{"formula": "amorphous Si₃N₄ with 4.3 NH₂ and 4.3 NH per 100 Å² of surface", "case": "(tert-butyl)phosphine adsorbed, 1.16 nm² periodic slab model", "xc": "r2SCAN+rVV10", "remark": "not checked against measurements; one patch of a glass that a learned potential made; the slab has a lower form", "molecular adsorption energy (negative if bound) [eV]": -0.54}
{"formula": "clean TiN(100) surface", "case": "reaction MoCl5 → MoCl4* + Cl* at a full inhibitor layer of butylphosphonic acid (bound by BuPO3H2 → PC4H10O3* + ½ H2; 5.6 per nm²), less one molecule per cell,, A = 1.78 nm², P = 10 Pa", "xc": "transition-state theory on r2SCAN+rVV10", "remark": "not checked against measurements; a product has no bond to the surface, and might desorb; an unconfirmed saddle; each molecule is taken to wait as the bound ion; with estimated vibrations", "log10 of the rate constant of the reverse reaction in s⁻¹ at 400 °C": 4.4}
{"formula": "isolated Cu atom on pristine W₂N(001) (tetragonal, prototype β-Mo₂N)", "xc": "transition-state theory on r2SCAN+rVV10 with rev-vdW-DF2's prefactor", "remark": "this method missed its lab check on barriers; the program warned about an electronic state; the slab's magnetism may be an artefact; the surface is metastable, as it has a lower form", "hop frequency per pathway in the easiest direction at 25 °C [s⁻¹]": 4.4e-06, "hop frequency per pathway in the easiest direction at 100 °C [s⁻¹]": 0.022, "hop frequency per pathway in the easiest direction at 250 °C [s⁻¹]": 360, "hop frequency per pathway in the easiest direction at 400 °C [s⁻¹]": 79000}
{"formula": "decomposition SiFCH₃* → SiCH₃* + F* over MnP-structured RhSi (011), Si termination, axes b < a < c", "xc": "optB88-vdW//rev-vdW-DF2", "remark": "not checked against measurements", "reaction energy at infinite separation of the adsorbed species [eV]": 0.03}
{"formula": "amorphous InGaZnO_x (In/Ga/Zn molar ratio 3/1/1)", "case": "O atom (bonded to 2 In and 2 Ga; 3.05 Å from the defect) at an O vacancy (charge 0; the missing O was bonded to 1 In and 2 Ga; nearest metals Ga at 1.6 Å, In at 1.7 Å, Ga at 2.4 Å, Zn at 2.6 Å and In at 3.4 Å)", "xc": "HSE06 on r2SCAN geometries", "remark": "such values missed their lab check; a learned potential made the glass", "¹⁷O quadrupolar coupling constant C_Q [MHz]": 2.61}
{"formula": "an isolated pair of neutral F and Ni atoms", "case": "lowest electronic state found, spin-unrestricted", "xc": "scalar-relativistic r2SCAN", "total spin squared ⟨S²⟩ at an interatomic distance of 0.4 Å": 0.77, "total spin squared ⟨S²⟩ at an interatomic distance of 0.45 Å": 0.77, "total spin squared ⟨S²⟩ at an interatomic distance of 0.5 Å": 0.77, "total spin squared ⟨S²⟩ at an interatomic distance of 0.6 Å": 0.76, "total spin squared ⟨S²⟩ at an interatomic distance of 0.7 Å": 0.77, "total spin squared ⟨S²⟩ at an interatomic distance of 0.8 Å": 0.78}
{"formula": "rock salt Al0.67Sc0.33N with compensating vacancies on 4.17% of the cation sites and compensating vacancies on 4.17% of the N sites", "case": "cell and ions relaxed to zero stress, single Al₃₀Sc₁₆N₄₆ SQS cell", "xc": "r2SCAN+rVV10", "a-axis lattice parameter [angstrom]": 4.225}
{"formula": "Lu₂Zn₁₇", "sg": "R3̄m", "case": "r2SCAN lattice parameters and atomic positions", "xc": "PBEsol + Boltzmann transport with a constant relaxation time", "remark": "the same calculation in r2SCAN missed its lab check on Hall coefficients for a constant mean free path; the mean Hall coefficient's sign depends on the scattering that is assumed", "low-field ordinary Hall constant at 295 K for a field applied along the a direction (positive if hole-like) [×10⁻¹⁰ m³/C]": -0.760, "RH (ordinary, B → 0, B ∥ c, T = 295 K, negative if electron-like) [×10⁻¹⁰ m³/C]": 1.51, "ordinary Hall effect (OHE) coefficient averaged over orientations at 295 K (weak field, negative for electrons) [×10⁻¹⁰ m³/C]": -0.003}
{"formula": "Al", "sg": "Fm-3m", "case": "in hydrostatic tension", "xc": "DFT-r2SCAN", "E_strain at 12% mean linear strain [meV atom⁻¹]": 389.1, "E_strain at 14% mean linear strain [meV atom⁻¹]": 492.0, "E_strain at 16% mean linear strain [meV atom⁻¹]": 597.2}
{"formula": "cubic yttrium oxide", "sg": "Ia3̄", "case": "substitutional copper impurity at the yttrium site, most stable geometry for each charge state", "xc": "DD-r2SCAN", "remark": "the supercell may bias an open shell's anisotropy; not checked against measurements", "min. slope of formation energy vs. (001) biaxial tensile strain across orientational variants of the defect, q = -1, EF = VBM [meV/%]": 28, "largest (most positive) strain derivative of the formation energy among defect orientations, (001) biaxial tension, charge state -1, Fermi level at the valence band maximum [meV/%]": 38, "lowest slope of formation energy vs. tensile strain among defect orientations, uniaxial stress along [110], charge -1, Fermi level at the valence band maximum [meV/%]": -26, "max. dE_f/dε over orientations (uniaxial stress ∥ [110], tensile ε > 0, q = -1, EF = E_VBM) [meV/%]": 55}
{"formula": "amorphous SiO₂ with a surface OH density of 4.1 nm⁻²", "case": "C atom (in a molecule with no bond to the surface; bonded to 3 H and Ga; C-Ga 1.98 Å; one of 2 alike) of intact adsorbed GaMe3, 0.69 nm⁻² coverage", "xc": "r2SCAN ΔSCF on r2SCAN+rVV10 geometries", "remark": "not checked against measurements; one small patch, and a learned potential made the glass; the surface is metastable, as it has a lower form", "C 1s core-level shift relative to C bonded to 3 H and Ga in gas-phase GaMe3 [eV]": -0.46, "initial-state part of the C 1s shift (relative to C bonded to 3 H and Ga in gaseous GaMe3) [eV]": 0.28, "final-state (screening) part of the C 1s shift (relative to C bonded to 3 H and Ga in gaseous GaMe3) [eV]": -0.74}
{"formula": "L12 Al3Lu(111) with one adsorbed O atom per cell", "case": "120 Å² surface cell", "xc": "r2SCAN + Boltzmann transport", "remark": "this method missed its lab check on pure metals", "surface diffuseness 1 − p (0 = fully specular)": 0.743, "surface-scattering contribution to the resistivity–thickness product per surface, thick-film limit [μΩ cm nm]": 16.30, "per-defect diffuse scattering cross section [Å²]": 12.2, "Δ(ρt) relative to the clean surface, per defect per nm² [μΩ cm nm]": 2.67}
{"formula": "Ta(NH₂)₃ + O⁺ dissociation channel of isolated TaO(NH₂)₃⁺", "xc": "ωB97M-V//ωB97X-D3(BJ)", "remark": "not checked against measurements", "energy of dissociation at 0 K [eV]": 13.06}
{"formula": "reaction of adsorbed cyclo[C(CH₂CH₃)(O)CCCHCH] with adsorbed O to adsorbed cyclo[C(CH₂CH₃)(O)CCCCH] and OH on Ru(101̄5)", "xc": "harmonic transition-state theory on RPBE//rev-vdW-DF2", "log10 k_fwd (s⁻¹ per site, unit coverages) at 200 °C": -4.5, "log10 k_fwd (s⁻¹ per site, unit coverages) at 300 °C": -1.4, "log10 k_fwd (s⁻¹ per site, unit coverages) at 400 °C": 0.9, "log10(k_rev/s⁻¹) at 300 °C, per site at unit coverages": 1.6}
{"formula": "OH-terminated amorphous HfO₂ (6.7 OH nm⁻²)", "case": "bis(cyclopentadienyl)dimethylhafnium adsorbed on a full inhibitor layer of trimethoxy(propyl)silane (bound by Si(nPr)(OMe)3 + H* → SiC5H13O2* + CH4O; 2.5 per nm²), 1.19 nm² periodic slab model", "xc": "ωB97M-V//r2SCAN+rVV10", "remark": "not checked against measurements; one patch of a glass that a learned potential made", "molecular adsorption energy (negative if bound) [eV]": -0.79}
{"formula": "Ni substituting for one Co atom in the top layer of Co/Si-terminated CoSi₂(110)", "xc": "BEEF-vdW on rescaled rev-vdW-DF2 geometries", "remark": "the same calculation in rev-vdW-DF2 missed its lab check on pure metals", "substitution energy (Ni taken from ferromagnetic solid Ni, Co returned to ferromagnetic solid Co) [eV]": -0.18, "segregation energy relative to the equivalent site 3.8 Å below the surface (negative if this site is favored) [eV]": -0.24}
{"formula": "reaction SiC* → C* + Si* on Al-terminated θ-CuAl2(001)", "xc": "rev-vdW-DF2", "remark": "not checked against measurements", "reaction energy at infinite separation of the adsorbed species [eV]": -0.41}
{"formula": "gaseous (cyclopentadienyl)indium (InCp)", "case": "C atom (bonded to H, 2 C and In; one of 5 alike), free gas-phase molecule", "xc": "r2SCAN+rVV10", "carbon–hydrogen bond length [angstrom]": 1.08, "C–C bond length [angstrom]": 1.42, "carbon–indium bond length [angstrom]": 2.61}
{"formula": "amorphous InGaZnO_x (In/Ga/Zn molar ratio 3/1/2)", "case": "In atom (bonded to 5 O; 3.79 Å from the defect) at an O vacancy holding one H (charge +1; as H on metal; the missing O was bonded to 1 In and 3 Zn; nearest metals Zn at 2.0 Å, In at 2.1 Å, Zn at 2.4 Å, Zn at 2.5 Å and Zn at 3.4 Å)", "xc": "DFT-r2SCAN", "remark": "not checked against measurements; a learned potential made the glass; without the cell's charged background, about 0.2 eV higher per unit of positive charge; with the core hole its sign may differ", "ΔEB(In 1s, initial state) with respect to the pristine-film In average [eV]": 0.32, "initial-state ΔBE(In 1s) vs. the same atom without the defect [eV]": 0.13}
{"formula": "gaseous AsBr3⁺", "case": "doublet, cation of: arsenic tribromide", "xc": "ωB97X-D3(BJ)", "harmonic frequency ω_1 (of 6 modes, lowest first) [1/cm]": 96, "harmonic frequency ω_2 (of 6 modes, lowest first) [1/cm]": 96, "harmonic frequency ω_3 (of 6 modes, lowest first) [1/cm]": 131, "harmonic frequency ω_4 (of 6 modes, lowest first) [1/cm]": 293, "harmonic frequency ω_5 (of 6 modes, lowest first) [1/cm]": 370, "harmonic frequency ω_6 (of 6 modes, lowest first) [1/cm]": 370}
{"formula": "gaseous GeCl2(NMe2)", "case": "name: dichloro(dimethylamido)germanium", "xc": "ωB97M-V//ωB97X-D3(BJ)", "remark": "spin-contaminated", "Cl 3p AO contribution to the ionized MO (vertical ionization) [%]": 30, "Ge 4p AO contribution to the ionized MO (vertical ionization) [%]": 28, "Ge 4s AO contribution to the ionized MO (vertical ionization) [%]": 26, "N 2p AO contribution to the ionized MO (vertical ionization) [%]": 10, "r_rms (ionized orbital, vertical ionization) [angstrom]": 1.9}
{"formula": "perovskite SrGeO3", "case": "stress-free, space group I4/mcm, pseudocubic axes a ≤ b ≤ c, single domain at 0 K and fixed strain", "xc": "DFT-PBEsol", "remark": "its symmetry isn't settled; the gap is narrow, which makes responses unsure", "average static dielectric constant": 22.5, "zero-frequency relative permittivity along a": 22.0, "static dielectric constant along b": 22.0, "static permittivity εc": 23.4}
{"formula": "1-methoxy-2-methyl-2-propanol adsorbed on hydroxylated α-Al2O3(0001), with 15.3 bridging OH per nm²", "case": "intact molecule, surface coverage 0.73 nm^-2", "xc": "rev-vdW-DF2//r2SCAN+rVV10", "remark": "not checked against measurements", "adsorption energy (negative if bound) [eV]": -0.96}
{"formula": "polar orthorhombic (Pca21) Hf0.5Zr0.5O2 with Ca on 6.25% of the cation sites and compensating vacancies on 3.12% of the O sites", "case": "(001) film at +2% biaxial strain, one quasi-random Hf15Zr15Ca2O62 cell", "xc": "DFT-PBEsol", "remark": "not checked against measurements", "calculated bandgap (counting any defect levels) [eV]": 3.51}
{"formula": "an isolated pair of neutral Rb and Zr atoms", "case": "lowest electronic state found, spin-unrestricted", "xc": "scalar-relativistic r2SCAN", "total spin squared ⟨S²⟩ at an interatomic distance of 0.3 Å": 3.77, "total spin squared ⟨S²⟩ at an interatomic distance of 0.35 Å": 0.76, "total spin squared ⟨S²⟩ at an interatomic distance of 0.4 Å": 0.76, "total spin squared ⟨S²⟩ at an interatomic distance of 0.45 Å": 0.75, "total spin squared ⟨S²⟩ at an interatomic distance of 0.5 Å": 3.75, "total spin squared ⟨S²⟩ at an interatomic distance of 0.6 Å": 3.75}
{"formula": "amorphous InGaZnO_x (In/Ga/Zn molar ratio 2/1/3)", "case": "Zn atom (bonded to 4 O; 3.52 Å from the defect) at an O vacancy (charge +2; the missing O was bonded to 1 In, 1 Ga and 2 Zn; nearest metals Zn at 2.1 Å, Zn at 2.2 Å, In at 2.4 Å, Ga at 2.5 Å and In at 3.0 Å)", "xc": "HSE06 on r2SCAN geometries", "remark": "such values missed their lab check; a learned potential made the glass", "C_Q(⁶⁷Zn) [MHz]": -5.2}
{"formula": "amorphous InGaZnO_x (In/Ga/Zn molar ratio 1/1/4)", "case": "O atom (bonded to 1 In, 1 Ga and 2 Zn; 3.96 Å from the defect) at interstitial H (charge +1; as a hydroxyl; nearest metals Zn at 2.5 Å, Zn at 2.5 Å, In at 2.6 Å, Zn at 2.7 Å and In at 2.7 Å)", "xc": "LAK on r2SCAN geometries", "remark": "such values missed their lab check; a learned potential made the glass; includes a lasting rearrangement of the glass", "¹⁷O quadrupolar coupling constant C_Q [MHz]": 3.50}
{"formula": "splitting of adsorbed Al(N(CH₃)₂)I2 into surface-bound Al(N(CH₃)₂)I and one iodine adatom on the Al/Sc-terminated (111) face of Al₃Sc", "xc": "RPBE//rev-vdW-DF2", "remark": "this method puts whole depositions too far uphill", "reaction energy at infinite separation of the adsorbed species [eV]": -0.25}
{"formula": "amorphous InGaZnO₄ (a-InGaZnO₄)", "case": "O atom (bonded to 1 In and 3 Zn; 3.54 Å from the defect) at an O vacancy (charge +2; the missing O was bonded to 2 Ga and 1 Zn; nearest metals Zn at 1.8 Å, Ga at 2.2 Å, Ga at 2.3 Å, Zn at 2.9 Å and Zn at 3.4 Å)", "xc": "DFT-r2SCAN", "remark": "not checked against measurements; a learned potential made the glass; without the cell's charged background, about 0.2 eV higher per unit of positive charge; with the core hole its sign may differ", "ΔEB(O 1s, initial state) with respect to the pristine-film O average [eV]": -0.47, "initial-state ΔBE(O 1s) vs. the same atom without the defect [eV]": -0.36}
{"formula": "Au adatom on freestanding monolayer 1T-ZrSe₂", "xc": "r2SCAN+rVV10", "remark": "not checked against measurements", "formation enthalpy of the neutral defect with respect to fcc Au [eV]": 1.80}
{"formula": "bare AlN(10-10)", "case": "surface Al atom (bonded to 3 N, and to F of the adsorbate; 0.1 Å above the adsorbate-free surface's top heavy atom) beside reacted HF (split into F (on Al) and H (on N)), coverage 1.08 per nm²", "xc": "r2SCAN ΔSCF on r2SCAN+rVV10 geometries", "remark": "its lab check passed, but had no case like this; other products may be lower", "Al 2p3/2 chemical shift referenced to the substrate's own Al 2p3/2 line [eV]": 0.66, "initial-state term of ΔEB(Al 2p3/2) relative to the substrate line [eV]": 0.12, "final-state relaxation term in BE(Al 2p3/2) − BE(substrate Al 2p3/2) [eV]": 0.54}
{"formula": "layer of adsorbed NH on silicon-terminated TaSi₂ (101̄2)", "case": "periodic surface cell of 1.53 square nanometres", "xc": "rev-vdW-DF2", "remark": "the surface itself rearranges", "eΦ at an adsorbate coverage of 17.7 per nm² [eV]": 4.32, "Bader net charge per adsorbed species (mean) at 17.7/nm² [e]": -1.41}